First-principles data

SnV4Nb (F-43m); DFT (r2SCAN); mean Bader charge (Nb) 0.36 e; mean Bader charge (V) 0.07 e; mean Bader charge (Sn) -0.62 e
BaCu2F7 (C2/c); DFT (r2SCAN); mean Bader charge (Ba) 1.77 e; mean Bader charge (Cu) 1.61 e; mean Bader charge (F) -0.71 e
PdNi3TiZrHfAs4 (Pm); DFT (r2SCAN); mean Bader charge (Hf) 1.69 e; mean Bader charge (Zr) 1.59 e; mean Bader charge (Ti) 1.43 e; mean Bader charge (Ni) -0.17 e; mean Bader charge (Pd) -0.61 e; mean Bader charge (As) -0.90 e
Zn2PdSr (Cmcm); DFT (r2SCAN); mean Bader charge (Sr) 1.35 e; mean Bader charge (Pd) -1.05 e; mean Bader charge (Zn) -0.15 e
HfZr2Ni (Cmcm); DFT (r2SCAN); mean Bader charge (Hf) 0.64 e; mean Bader charge (Zr) 0.60 e; mean Bader charge (Ni) -1.84 e
ZnNi2Nb2 (P4/mbm); DFT (r2SCAN); mean Bader charge (Nb) 1.14 e; mean Bader charge (Ni) -1.04 e; mean Bader charge (Zn) -0.20 e
GaCo8Fe4Ge3 (R-3m); DFT (r2SCAN); mean Bader charge (Fe) 0.42 e; mean Bader charge (Co) -0.19 e; mean Bader charge (Ga) 0.21 e; mean Bader charge (Ge) -0.11 e
Y2Mg (Pnma); DFT (r2SCAN); mean Bader charge (Y) 0.75 e; mean Bader charge (Mg) -1.51 e